First-principles data

According to LAK on r²SCAN geometries, an O atom (bonded to 1 In, 1 Ga and 2 Zn at 1.91 to 2.19 Å) in a-InGaZnO₄ (defect-free, quenched sample 3) (remark: such values missed their lab check; a learned potential made the glass) has a ¹⁷O quadrupole coupling C_Q (eQV_zz/h) of 2.50 MHz.